First-principles data

the Bethe-Salpeter equation (on r2SCAN's bands) gives TlIF4 [Immm] a total oscillator strength f_tot of the first bright exciton of 0.21 per nm³, a singlet–triplet energy gap ΔEST of 793.1 meV, a Bethe-Salpeter binding energy Eb of the first singlet exciton of 1.626 eV and an energy of the first bright exciton relative to the lowest singlet exciton of 1424 meV.

the Bethe-Salpeter equation (on r2SCAN's bands) gives BaSrZnWO6 [F-43m] a total oscillator strength f_tot of the first bright exciton of 2.09 per nm³, a singlet–triplet energy gap ΔEST of 351.6 meV, a Bethe-Salpeter binding energy Eb of the first singlet exciton of 1.087 eV and an energy of the first bright exciton relative to the lowest singlet exciton of 318 meV.